DFT results

formula & case & method & remark & H(298 K) − ΣH(free reactants, 298 K) [kJ/mol] \\
\hline
intermediate species in the vapor-phase ligand exchange of Al(C2H5)3 with BH3 producing AlH(C2H5)2 and BH2CH2CH3 & singlet, with both the old and the new bonds & PW6B95-D3(BJ)//ωB97X-D3(BJ) & not checked against measurements & -156.9 \\
encounter complex for gas-phase conversion of MoO2I2 and Al(CH3)2Cl into MoO2ClI and Al(CH3)2I by ligand exchange & singlet & ωB97M-V//ωB97X-D3(BJ) & not checked against measurements & -74.9 \\
reactant complex of the gas-phase abstraction Ru(CH2CHCHCH2)(PhEt) + CH3 → Ru(cyclo[C(CHCH3)CHCHCHCHCH])(CH2CHCHCH2) + CH4 & doublet; PhEt: ethylbenzene & r²SCAN-D4//ωB97X-D3(BJ) & not checked against measurements & -6.0 \\
reactant complex of the gas-phase protolysis Ir(Me-amd)(CO)2 + N2H4 → Ir(NH2NH)(CO)2 + HMe-amd & singlet; HMe-amd: N,N'-dimethylacetamidine, Me-amd: N,N'-dimethylacetamidinate & ωB97M-V//ωB97X-D3(BJ) & not checked against measurements & -25.5 \\